Calculations on gaseous Mo(vtms)(CO)4 (name: tetracarbonyl(vinyltrimethylsilane)molybdenum) with B2GP-PLYP-D3(BJ)//ωB97X-D3(BJ) (remark: not checked against measurements) yield an anion vertical detachment energy of 2.12 eV. Calculations on gaseous Hf(GeH3)(NMe2)3 (name: tris(dimethylamido)(germyl)hafnium) with PBE0-D3(BJ)//ωB97X-D3(BJ) (remark: not checked against measurements; the ion is at best metastable) yield an anion vertical detachment energy of 0.57 eV.